Computed values

With MACE-MPA-0 (machine-learned potential), we obtain for double perovskite MgBa2TeO6 an isotropic aggregate VP of 5.511 km/s, an isotropic aggregate VS of 3.183 km/s and an elastic Debye temperature θD of 436.2 K.